Calculated properties

At the hybrid DFT (HSE06) level, the neutral Zn_Te defect (next to 2 Cd and 2 Mg) in ordered Mg₀.₅Cd₀.₂₅Zn₀.₂₅Te (Pmm2, orthorhombic) (32-atom cell) shows a calculated largest gap near E_F of 1.402 eV and a calculated highest occupied to lowest unoccupied eigenvalue gap of 1.402 eV.

According to GW (G0W0 from r²SCAN), the neutral Br_Cl defect in bromine monochloride (Cmcm, orthorhombic) (32-atom cell) has a calculated largest gap near E_F of 3.797 eV and a calculated highest occupied to lowest unoccupied eigenvalue gap of 3.797 eV.

At the SOGGA level, ferroelectric lithium niobate shows a calculated largest gap near E_F of 3.542 eV and a calculated highest occupied to lowest unoccupied eigenvalue gap of 3.542 eV. Measurements on it find a band gap of 4.0 eV (approximate value).

At the hybrid DFT (HSE06) level, the Na_Sr defect in Sr₂RuAlO₆ (Fm3̄m, cubic) (1 in 8) (remark: not the ground state) shows a calculated largest gap near E_F of 1.399 eV, a calculated highest occupied to lowest unoccupied eigenvalue gap of 0.000 eV, a total spin magnetic moment of the cell of 11 μ_B and a maximum site-projected spin moment of 1.929 μ_B.

According to DFT (r2SCAN), the Zr_Ta defect in silver hexafluorotantalate (P4₂/mcm, tetragonal) (1 in 4) has a calculated largest gap near E_F of 3.839 eV and a calculated highest occupied to lowest unoccupied eigenvalue gap of 0.000 eV.

According to TM, P substituting for N (next to 1 Al and 3 Ga) in InGa5Al2N8 (P-4m2) (1 in 16) has a calculated largest gap near E_F of 1.288 eV and a calculated highest occupied to lowest unoccupied eigenvalue gap of 1.288 eV.

According to hybrid DFT (HSE06), the Ge_As defect in ordered BaAgAs₀.₅Sb₀.₅ (P6̄m2, hexagonal) (1 in 4) has a calculated largest gap near E_F of 0.399 eV and a calculated highest occupied to lowest unoccupied eigenvalue gap of 0.000 eV.

At the HSE06+D3(BJ) level, HHgOF (P2₁2₁2₁, orthorhombic) shows a calculated largest gap near E_F of 2.989 eV and a calculated highest occupied to lowest unoccupied eigenvalue gap of 2.989 eV.

According to r²SCAN+SOC, the Ga_Al defect in MgAl₂Se₄ (P4̄2m, tetragonal) (1 in 8) has a calculated largest gap near E_F of 2.414 eV and a calculated highest occupied to lowest unoccupied eigenvalue gap of 2.414 eV.

At the DFT-LDA level, a neutral Zn vacancy (site 2 of 6) in Zn6S4SeTe (Cm) (36-atom cell) shows a calculated largest gap near E_F of 0.448 eV and a calculated highest occupied to lowest unoccupied eigenvalue gap of 0.448 eV.

According to DD-r²SCANH, a neutral Se vacancy (next to 1 Cu and 1 Se) in CsCuSe4 (P212121) (48-atom cell) has a calculated largest gap near E_F of 1.371 eV and a calculated highest occupied to lowest unoccupied eigenvalue gap of 1.371 eV.

At the hybrid DFT (HSE06) level, the neutral Teᵢ defect in Sn₂BiSb₃Te₈ (Cm, monoclinic) (42-atom cell) shows a calculated largest gap near E_F of 0.503 eV and a calculated highest occupied to lowest unoccupied eigenvalue gap of 0.503 eV.

At the hybrid DFT (HSE06) level, the neutral V_As defect (site 1 of 3) in In₆GaP₄As₃ (Cm, monoclinic) (28-atom cell) shows a calculated largest gap near E_F of 0.511 eV and a calculated highest occupied to lowest unoccupied eigenvalue gap of 0.000 eV.

At the SCAN0 level, copper zinc silicon selenide (Pmn2₁, orthorhombic) shows a calculated largest gap near E_F of 2.532 eV and a calculated highest occupied to lowest unoccupied eigenvalue gap of 2.532 eV. Experimentally, Cu2ZnSiSe4 (Pmn21) has a band gap of 2.2 eV (wurtz-stannite, indirect, E parallel to c, extrapolated to 0 K).

At the DD-RSH-CAM level, the Na_Cu defect (site 2 of 2) in kesterite CZTS (1 in 8) shows a calculated largest gap near E_F of 1.754 eV and a calculated highest occupied to lowest unoccupied eigenvalue gap of 1.754 eV.

According to DFT (PBEsol), the neutral V_F defect in RbCl₂F (P4/mmm, tetragonal) (32-atom cell) (remark: doubtful) has a calculated largest gap near E_F of 1.247 eV.

According to MN12-SX, LaPS (Pnma, orthorhombic) has a calculated largest gap near E_F of 0.636 eV and a calculated highest occupied to lowest unoccupied eigenvalue gap of 0.636 eV.

According to hybrid DFT (HSE06), a neutral As vacancy in InAl3As2Sb2 (Cmm2) (32-atom cell) has a calculated largest gap near E_F of 0.393 eV and a calculated highest occupied to lowest unoccupied eigenvalue gap of 0.000 eV.

According to WC, the Br_Cl defect (next to 1 Co) in Cs₃CoCl₅ (I4/mcm, tetragonal) (1 in 20) (remark: doubtful) has a calculated largest gap near E_F of 1.002 eV.

According to WC, the In_Mg defect in Rb₃MgH₅ (I4/mcm, tetragonal) (1 in 4) has a calculated largest gap near E_F of 2.723 eV and a calculated highest occupied to lowest unoccupied eigenvalue gap of 0.000 eV.

At the hybrid DFT (HSE06) level, ordered In₀.₁₂₅Ga₀.₂₅Al₀.₆₂₅P (Pm, monoclinic) shows a calculated largest gap near E_F of 2.267 eV and a calculated highest occupied to lowest unoccupied eigenvalue gap of 2.267 eV.

At the DSH level, Na2CdGeSe4 (I-4) shows a calculated largest gap near E_F of 3.236 eV and a calculated highest occupied to lowest unoccupied eigenvalue gap of 3.236 eV.

At the DFT (r2SCAN) level, a neutral In vacancy in CsInBr2 (C2/c) (32-atom cell) shows a calculated largest gap near E_F of 2.183 eV and a calculated highest occupied to lowest unoccupied eigenvalue gap of 0.000 eV.

According to hybrid DFT (HSE06), the P_Se defect (next to 1 Mg and 3 Zn) in ordered Mg₀.₅Zn₀.₅Se₀.₇₅Te₀.₂₅ (Cm, monoclinic) (1 in 12) has a calculated largest gap near E_F of 2.341 eV and a calculated highest occupied to lowest unoccupied eigenvalue gap of 0.000 eV.